According to PBEsol+DMFT, tetragonal Ru6CoNi3 [P4mm] (-2.4% (001) biaxial strain) has a largest long-lived d-shell local moment in the paramagnetic state of 0.461 μ_B, a largest equal-time local magnetic moment of any d shell of 1.575 μ_B and a quasiparticle mass enhancement of 1.423. According to DFT (PBEsol), tetragonal YCr4C4 [I4/m] has a volume per atom of 10 Å^3/atom. According to GFN1-xTB (tight binding), monoclinic Nb2Mo3Se10 [Cm] (remark: doubtful: so small a gap may close between the k-points) has a theoretical bandgap energy of 0.0 eV. According to r2SCAN+D3(BJ), C30H18 [C2/c] (at 2 GPa) has a hole eff. mass (directional harmonic avg.) of 1.224 m0. According to rev-vdW-DF2, monoclinic LiPS [P2_1/m] has a d_avg (P site to first-shell neighbours) of 2.122 Å. According to DFT (LDA), antiperovskite Sc3InN [Pm-3m] (+1.5% [001] uniaxial strain) has a DOS within ~0.2 eV of E_F of 0.446 states/eV per atom, a strain energy of 2.531 meV per atom and a uniaxial tensile stress (negative in compression) of 3.293 GPa. According to PET-OMat-S (machine-learned potential), tetragonal MnPdN2 [I-42d] has an E_form of 0.0 eV/atom. At the GFN1-xTB (tight binding) level, InB6N4As3 [Imm2] (-2.4% biaxial strain in the (010) plane) shows a theoretical bandgap energy of 0.0 eV.